We ran HISS on an O vacancy with added NH near the interface of amorphous Al2O3 on amorphous In3GaZn2O8 (0.4 Å into the a-In3GaZn2O8 from interface 1) (remark: one site in one model; a metastable level in HSE06; the glass itself may hold the carrier; the same calculation in HSE06 missed its lab check) and found that its (+2/+1) charge transition level above the VBM of amorphous In3GaZn2O8 is 2.46 eV.
When In vacancy with added H near the amorphous HfO2/amorphous In3GaZn2O8 interface (3.2 Å into the a-In3GaZn2O8 from interface 1) is calculated with HSE (remark: one site in one model; the glass itself may hold the carrier; this method missed its lab check), the (0/-2) charge transition level above the VBM of amorphous In3GaZn2O8 is 1.40 eV.